WC run on Cu4TiS4(001) slab in I-42m, film 20.9 angstroms in thickness finished: computed band gap Eg = 0.99 eV
HSEsol run on RbMgH3 in Pm-3m finished: computed band gap Eg = 3.16 eV
HSE06@PBE run on LuAlTa2O8 in Immm finished: computed band gap Eg = 4.48 eV
HSE06 run on LiBiSb7InTe14 in Pm finished: computed band gap Eg = 0.00 eV